DFT results

- the gas-phase dissociation tBuNH2⁺ → tBu + NH2⁺, parent molecule: tert-butylamine: ωB97M-V//ωB97X-D3(BJ) (remark: not checked against measurements) ΔE_diss(0 K) 6.17 eV
- gas-phase reaction TiF4(CO)⁻ → TiF4⁻ + CO: ωB97M-V//ωB97X-D3(BJ) (remark: not checked against measurements) ΔE_diss(0 K) 0.06 eV
- removal of one neutral oxygen atom from SnO2⁺ in vacuum to leave SnO⁺: ωB97M-V//ωB97X-D3(BJ) (remark: not checked against measurements; unsure, as CCSD(T) disagrees) ΔE_diss(0 K) 0.93 eV
- gas-phase dissociation HfF2(NMe2)⁻ → HfF2⁻ + NMe2: ωB97M-V//ωB97X-D3(BJ) (remark: not checked against measurements) ΔE_diss(0 K) 3.74 eV
- gas-phase dissociation Zr(NMe2)(OH)3⁺ → Zr(NMe2)(OH)2 + OH⁺: ωB97M-V//ωB97X-D3(BJ) (remark: not checked against measurements) ΔE_diss(0 K) 10.99 eV
- gas-phase fragmentation of the LaS⁻ anion to La⁻ and atomic S: ωB97M-V//ωB97X-D3(BJ) (remark: not checked against measurements; an atom's spin-orbit lowering may be too small) ΔE_diss(0 K) 6.76 eV
- separation of Pt(OAc)⁺ into Pt⁺ and OAc fragments in vacuum: ωB97M-V//ωB97X-D3(BJ) (remark: not checked against measurements; includes a large, rough spin-orbit shift) ΔE_diss(0 K) 3.66 eV
- removal of one neutral chlorine atom from ZrCl2⁺ in vacuum to leave ZrCl⁺: ωB97M-V//ωB97X-D3(BJ) (remark: not checked against measurements) ΔE_diss(0 K) 4.68 eV